Computed values

compound & symmetry & theory & shear modulus μ [GPa] & Young's modulus [GPa] & observed \\
\hline
Ag3In8Ga & C2 & DFT (PBEsol) & 19 & 51 & - \\
BeAlF5 & C2/c & r2SCAN meta-GGA & 39 & 93 & - \\
CdGa6As4Se4 & P-42m & r2SCAN+rVV10 & 31 & 77 & - \\
AlSi2P & R3m & r2SCAN+rVV10 & 58 & 145 & - \\
BaSrHgSn & P4/nmm & r2SCAN meta-GGA & 22 & 53 & - \\
Ba2GaPSe2 & Pnma & r2SCAN meta-GGA & 26 & 65 & - \\
MnGe2O6 & P42/mnm & r2SCAN meta-GGA & 144 & 364 & - \\
MgNiO2 & R-3m & r2SCAN meta-GGA & 118 & 294 & - \\
HfTiTa2Al3 & P-6m2 & r2SCAN meta-GGA & 101 & 248 & - \\
ScMgRhSn & F-43m & DFT (PBEsol) & 35 & 95 & - \\
LiTi2N3 & C2/c & r2SCAN meta-GGA & 161.3 & 385 & - \\
Li2TiWN4 & Pc & r2SCAN meta-GGA & 44.7 & 112 & - \\
CsDyS2 & R-3m & r2SCAN+rVV10 & 29 & 73 & - \\
BaCu2 & P6/mmm & r2SCAN+rVV10 & 22 & 56 & - \\
TiVCo2Sb2 & I-42d & r2SCAN meta-GGA & 73 & 188 & - \\
Ag2TiO3 & P-1 & r2SCAN+U & 17 & 47 & - \\
Cd2SiO4 & Fd-3m & r2SCAN meta-GGA & 59 & 160 & - \\
Sc2MgTiB4N2 & R3m & r2SCAN meta-GGA & 165 & 387 & - \\
Ni2BeSi & Fm-3m & r2SCAN meta-GGA & 80 & 215 & - \\
Mg2SnO4 & Cmmm & r2SCAN meta-GGA & 74 & 182 & - \\
TaMoRe2 & Fm-3m & r2SCAN meta-GGA & 148 & 384 & - \\
Sn2OIF & P21/c & r2SCAN meta-GGA & 8 & 18 & - \\
Lu2SnN & P63/mmc & DFT (PBEsol) & 74 & 181 & - \\
NaNiGa2Al4 & P4/mmm & r2SCAN meta-GGA & 42 & 106 & - \\
K2HgGeTe4 & I-42m & r2SCAN meta-GGA & 10 & 25 & - \\
Hf4Ru7As6 & Im-3m & r2SCAN meta-GGA & 91 & 240 & - \\
AgBi5Te2 & R3m & r2SCAN+rVV10 & 14 & 36 & - \\
Zr5MoN & Fd-3m & DFT (PBEsol) & 51 & 136 & - \\
Lu3Sc4MgIr8 & P4/mmm & r2SCAN meta-GGA & 81 & 209 & - \\
FeO & P42/mmc & r2SCAN+U & 25 & 71 & FeO (cubic, Fm-3m): shear modulus = 46.8 GPa (single crystal, isotropic average, zero-pressure intercept of linear fit below 4.7 GPa, GHz ultrasonic interferometry) \\
In5As3S3 & Pmm2 & r2SCAN+rVV10 & 15 & 39 & - \\
La2Bi4O9 & C2 & r2SCAN meta-GGA & 30 & 81 & - \\